Calculated properties

formula; space group; method; result
orthorhombic caesium lead chloride; #62; HSE; calculated energy band gap 3.13 eV
Y3Zr7Pt6; P-62m; r²SCAN; "ρ 10.32 g/cm3; energy relative to the most stable decomposition products 62 meV per atom; cohesive energy per atom 6.33 eV/atom; D(EF) 1.08 per eV per atom"